compound; case; functional; remark; work of adhesion (between the TiN and the upper TiSi2) [J/m²]
C54 TiSi2(001) / 4 atomic planes of rock-salt TiN(001) / C54 TiSi2(001) junction; bottom layer first, surface-cell ratio 5:12:5, strain ≤ 3.9%, close-packed rows twisted 15° at the lower interface and 15° at the upper, axes ordered a < b < c; DFT (PBEsol); "the same calculation in r2SCAN missed its lab check; an idealized interface"; 1.69